DFT results

Crystal & Space group & Theory & Density ρ [g/cm3] & Cohesion energy [eV per atom] & DOS(EF) [per eV per atom] \\
\hline
YZrGe & I4/mmm & r²SCAN & 6.09 & 5.35 & 0.868 \\